DFT results

Si-terminated tetragonal MoSi₂(112) with one Mo atom 5.0 Å below the surface replaced by As by rev-vdW-DF2 -> As height above the topmost atoms of the clean surface -4.67 angstrom, off-center displacement of As 0.39 angstrom, nearest As–Si separation 2.57 angstrom, nearest As–Mo separation 2.90 angstrom, QTAIM charge of As -0.30 e, maximal displacement magnitude among host atoms 0.38 angstrom
As substituting for one Ru atom 2.3 Å beneath the stepped Ru(10-15) surface by rev-vdW-DF2 -> As height above the topmost atoms of the clean surface -2.36 angstrom, off-center displacement of As 0.07 angstrom, nearest As–Ru separation 2.52 angstrom, QTAIM charge of As 0.08 e, maximal displacement magnitude among host atoms 0.12 angstrom
substitutional As on the Rh site 3.3 Å below the Si-terminated (011) surface of MnP-type RhSi, b < a < c setting by rev-vdW-DF2 (remark: a whole plane shifted sideways, so it may depend on the slab's size) -> As height above the topmost atoms of the clean surface -3.13 angstrom, off-center displacement of As 0.34 angstrom, nearest As–Si separation 2.50 angstrom, nearest As–Rh separation 2.59 angstrom, QTAIM charge of As -0.17 e, maximal displacement magnitude among host atoms 0.53 angstrom
As in place of one Ti atom in the top plane of the Si/Ti-terminated C54-TiSi2(131) surface, axis convention a < b < c by rev-vdW-DF2 (remark: metastable, as the impurity lies lower away from the site) -> As height above the topmost atoms of the clean surface -0.16 angstrom, off-center displacement of As 0.40 angstrom, nearest As–Si separation 2.48 angstrom, nearest As–Ti separation 2.86 angstrom, QTAIM charge of As -0.46 e, maximal displacement magnitude among host atoms 0.41 angstrom
(110) face of molybdenum with one arsenic atom incorporated substitutionally in its first atomic layer by rev-vdW-DF2 -> As height above the topmost atoms of the clean surface 0.21 angstrom, off-center displacement of As 0.21 angstrom, nearest As–Mo separation 2.76 angstrom, QTAIM charge of As -0.70 e, maximal displacement magnitude among host atoms 0.05 angstrom
As in place of one N atom in the top plane of the N-terminated ε-TaN(10-11) surface, As relaxes off the site by rev-vdW-DF2 (remark: metastable, as the impurity lies lower away from the site) -> As height above the topmost atoms of the clean surface 0.94 angstrom, off-center displacement of As 0.94 angstrom, nearest As–Ta separation 2.52 angstrom, QTAIM charge of As -0.91 e, maximal displacement magnitude among host atoms 0.09 angstrom
Al-terminated Al₃Ta(110) slab with As substituted at one Al site 1.1 Å below the surface by rev-vdW-DF2 -> As height above the topmost atoms of the clean surface -0.93 angstrom, off-center displacement of As 0.12 angstrom, nearest As–Ta separation 2.66 angstrom, nearest As–Al separation 2.77 angstrom, QTAIM charge of As -1.25 e, maximal displacement magnitude among host atoms 0.08 angstrom
Sc-terminated ScSi(010) slab with As substituted at one Sc site 4.8 Å below the surface, axes c < a < b by rev-vdW-DF2 -> As height above the topmost atoms of the clean surface -4.07 angstrom, off-center displacement of As 0.75 angstrom, nearest As–Si separation 2.35 angstrom, QTAIM charge of As -0.74 e, maximal displacement magnitude among host atoms 0.35 angstrom
single arsenic atom substituted into the copper lattice 1.8 Å beneath the (100) face by rev-vdW-DF2 -> As height above the topmost atoms of the clean surface -1.71 angstrom, off-center displacement of As 0.04 angstrom, nearest As–Cu separation 2.58 angstrom, QTAIM charge of As -0.21 e, maximal displacement magnitude among host atoms 0.10 angstrom
As_Si in CoSi₂(111) (Si-terminated, top-plane site) by rev-vdW-DF2 -> As height above the topmost atoms of the clean surface 0.24 angstrom, off-center displacement of As 0.24 angstrom, nearest As–Co separation 2.35 angstrom, nearest As–Si separation 2.78 angstrom, QTAIM charge of As -0.06 e, maximal displacement magnitude among host atoms 0.03 angstrom
As in place of one Ni atom 2.1 Å below the Al/Ni-terminated NiAl(110) surface by rev-vdW-DF2 (remark: metastable, as a structure with a displaced host atom lies lower) -> As height above the topmost atoms of the clean surface -1.78 angstrom, off-center displacement of As 0.37 angstrom, nearest As–Ni separation 2.55 angstrom, nearest As–Al separation 2.59 angstrom, QTAIM charge of As -1.31 e, maximal displacement magnitude among host atoms 0.44 angstrom
As in place of one Ir atom 2.2 Å below the Ir(111) surface by rev-vdW-DF2 -> As height above the topmost atoms of the clean surface -1.98 angstrom, off-center displacement of As 0.20 angstrom, nearest As–Ir separation 2.61 angstrom, QTAIM charge of As 0.48 e, maximal displacement magnitude among host atoms 0.08 angstrom